* SrLiN in I4mm, tetragonal: DFT (LDA) E_f -0.21 eV/atom
* V2MoRu in P4/mmm, tetragonal: DFT-PBEsol Debye temperature derived from elastic moduli 506.9 K